| compound | functional | remark | dissociation energy at 0 K [eV] |
|---|---|---|---|
| gas-phase dissociation TiCl3(OtBu)⁺ → TiCl2(OtBu)⁺ + Cl | ωB97M-V//ωB97X-D3(BJ) | not checked against measurements; the ion is at best metastable | 1.86 |